Computed values

HSE06 gives BaSrTbTaO6 in F-43m a calculated bandgap of 3.8 eV.
LDA gives LiAu3O2 in R-3m a direction-averaged hole mass m_h (harmonic mean) of 0.232 m_e, a G_H of 6.34 GPa, an E_Hill of 18.70 GPa, an elastic tensor component C11 of 122.7 GPa and an elastic tensor component C12 of 112.3 GPa.
GW (G0W0@PBE) predicts that MgBi2TiO6 in R-3 (+3% biaxial strain in the (0001) plane) has a calculated lowest direct band-gap energy E_dir of 3.859 eV.
PBEsol predicts that Sr2Ca2As2O in Cmm2 has a direction-averaged hole mass m_h (harmonic mean) of 0.340 m_e.